Task: estimate the PBEsol on HSE06 geometries result for B on C's site next to O on C's site in C (Fd-3m) (charge -2, spin 1/2, about C1 symmetry, nucleus: C with 4 C at 1.47 to 1.55 Å, 1.47 Å from the atom with the most spin, the lower in isotropic coupling's size of 2 such).
Answer: isotropic HFCC for ¹³C -14.2 MHz, axial component b of the carbon-13 hyperfine tensor (A∥ = a + 2b) 0.92 MHz and Voronoi spin population of the atom 0.002 electrons